Calculations on Ruddlesden-Popper dibarium stannate [I4/mmm] (under an applied pressure of 3 GPa) with HSE06 hybrid DFT yield a calculated bandgap energy of 4.63 eV.
With DFT (PBEsol), we obtain for Hf<sub>2</sub>CrSi<sub>2</sub> [C2/m] (FM ordering) a calculated bandgap energy of 0.00 eV.
With r2SCAN meta-GGA, we obtain for Y<sub>3</sub>ScO<sub>6</sub> [R3] (uniaxial strain ∥ [0001]: +1.6%, transverse dimensions constant) (remark: doubtful) a reciprocal of the direction-averaged inverse hole effective mass of 2.524 m₀.
Calculations on Hg<sub>2</sub>PbSiAs<sub>4</sub> [I-42m] with HSE06 hybrid DFT (remark: doubtful: it includes the strain energy of another functional's geometry) yield a heat of formation of 0.03 eV/atom.